GAM gives B1 thallium chloride (biaxially strained by +2% in the (110) plane, cell otherwise fixed) a static dielectric constant of 25.1. When unstrained TlCl (Pm-3m) is measured, the static permittivity is 32.